At the PET-OMat-S (machine-learned potential) level, Ga<sub>2</sub>MgGe in P4/mmm (remark: doubtful: it relaxed to a cell whose proportions differ from the given one's by over 8%) shows a c<sub>44</sub> of 5.89 GPa, a polycrystalline Poisson's ratio ν (Hill average) of 0.414, a v<sub>L</sub> (polycrystal) of 3.703 km s⁻¹, a transverse acoustic velocity v<sub>T</sub> in polycrystalline form of 1.419 km s⁻¹ and an elastic-constant Debye temperature T<sub>D</sub> of 179.5 K.
According to PET-MAD-S 1.6 (machine-learned potential), SnVZr in I4/mmm has a c<sub>44</sub> of 62.95 GPa and a polycrystalline Poisson's ratio ν (Hill average) of 0.327.
At the Stillinger-Weber (force field) level, CdZn3SeTe3 in R3m shows a c<sub>44</sub> of 21.87 GPa, a highest Gamma-point phonon wavenumber of the calculated cell of 295.1 cm-1, a polycrystalline Poisson's ratio ν (Hill average) of 0.314, a v<sub>L</sub> (polycrystal) of 4.047 km s⁻¹, a transverse acoustic velocity v<sub>T</sub> in polycrystalline form of 2.109 km s⁻¹ and an elastic-constant Debye temperature T<sub>D</sub> of 230.8 K.
At the PET-OMat-S (machine-learned potential) level, MgRbSbI<sub>6</sub> in P312 shows a c<sub>44</sub> of 3.49 GPa, a polycrystalline Poisson's ratio ν (Hill average) of 0.308, a v<sub>L</sub> (polycrystal) of 1.943 km s⁻¹, a transverse acoustic velocity v<sub>T</sub> in polycrystalline form of 1.023 km s⁻¹ and an elastic-constant Debye temperature T<sub>D</sub> of 93.76 K.